Calculated properties

compound & symmetry & method & lowest zone-centre optic mode frequency (negative when imaginary) [cm⁻¹] \\
\hline
TiIrRhCd & F-43m, cubic & HSE12 & 175.2 \\